First-principles data

r2SCAN gives GaPdSr (Pbcm) a resistivity times mean free path along worst axis of 70.0 ×10⁻¹⁶ Ω m².
r2SCAN predicts that CaAuAl4 (Cmcm) has a resistivity times mean free path along worst axis of 36.5 ×10⁻¹⁶ Ω m².
r2SCAN predicts that PdCrS2 (P63/mmc) has a resistivity times mean free path along worst axis of 40.4 ×10⁻¹⁶ Ω m².
r2SCAN predicts that YSc2ZrAs4 (P2/m) has a resistivity times mean free path along worst axis of 24.1 ×10⁻¹⁶ Ω m².